[ωB97M-V/SMD//B3LYP-D4 with no outer waters] aqueous [Mn(NH3)(H2O)5]³⁺, octahedral, quintet: Wiberg bond index (WBI) for Mn–N(ammonia) = 0.53, smallest WBI between Mn and a coordinated water molecule = 0.23, highest Wiberg bond index (WBI) between Mn and a coordinated water molecule = 0.34